Task: estimate the PBE result for Au₂SnPSb (Amm2).
Answer: mean density of states in a window of roughly ±0.2 eV centred on E_F 0.307 states/eV per atom

Task: estimate the PET-MAD-S 1.6 (machine-learned potential) result for BePbAs₂ (R3m).
Answer: compression modulus 57 GPa